First-principles data

ZrAuZn2, slab cut parallel to the (110) plane, roughly 9 Å in thickness, outermost Zn sites occupied by Cd / DFT-PBEsol / calculated E_gap 0.00 eV
Rh3Ag4 [I4/mmm] / PBEsol+DMFT / calculated E_gap 0.00 eV
BeAg2I4 [I-42m], (101) slab, 5.6 Å slab / DFT-PBEsol / calculated E_gap 2.94 eV
Cs2AgAuBr5Cl [Fmm2] / HSE06@PBE / calculated E_gap 1.31 eV
ZrAg4 [I4/m], (110) slab, 4.6 Å slab / DFT-HSE06 / calculated E_gap 0.00 eV
magnesium telluride (MgTe) [Pmmn], (010) slab, 21.0 Å slab / DFT-r2SCAN / calculated E_gap 3.03 eV [expt.: bulk MgTe (phase not stated): band gap 3.49 eV]
MgLa2O4 [Cmce] / DFT-PBEsol / calculated E_gap 3.30 eV
ordered LaSe1.75S0.25 [P1] / DFT-HSE06 / calculated E_gap 0.68 eV